Simulation summary

Compound  Case  Functional  Remark  Result
cyclo[C(C(C)(CH2))CHCHCCHCH]* + O* → cyclo[C(C(C)(CH))CHCHCCHCH]* + OH* on Ru(10-11)  -  optB88-vdW//rev-vdW-DF2  not checked against measurements  ΔE_rxn (species adsorbed separately) 0.62 eV
bare molybdenum(110)  reaction MoO2Cl2 → MoO2Cl* + Cl* at a full inhibitor layer of acetylacetone (enol) (bound by Hacac → C5H7O2* + ½ H2; 3.3 per nm²), less one molecule per cell,, 1.54 nm² cell  rev-vdW-DF2//r2SCAN+rVV10  not checked against measurements; its electronic state is in doubt  E(adsorbed products) − E(separated reactants) -2.36 eV